First-principles data

LAK on r2SCAN geometries predicts that an H atom (neighbours In at 1.98 Å (which has 5 O), In at 2.13 Å (5 O); nearest O at 2.60 and 2.64 Å) at an O vacancy holding one H (charge +1; as H on metal; the missing O was bonded to 3 In and 1 Zn; nearest metals In at 1.9 Å, In at 2.3 Å, In at 2.3 Å, Zn at 2.7 Å and In at 3.3 Å) in amorphous In-Zn-O with In:Zn = 2:1 (remark: such values missed their lab check, which had only other elements; a learned potential made the glass) has a quadrupole coupling C_Q of ²H of 0.039 MHz and a field-gradient asymmetry η of 0.35.

DFT (r2SCAN) gives an H atom (neighbours Zn at 1.66 Å (which has 3 O), Zn at 1.69 Å (2 O); nearest O at 2.63 and 2.93 Å) at an O vacancy holding one H (charge -1; as H on metal; the missing O was bonded to 1 Ga and 2 Zn; nearest metals Zn at 1.4 Å, Ga at 1.6 Å, Zn at 2.3 Å, Zn at 3.2 Å and Zn at 3.3 Å) in amorphous Ga-Zn oxide (Ga:Zn = 1:2) (remark: such values missed their lab check, which had only other elements; a learned potential made the glass; metals trap two of the electrons, and in HSE06 such forms are almost never as stable as charge +1) a quadrupole coupling C_Q of ²H of 0.063 MHz and a field-gradient asymmetry η of 0.42.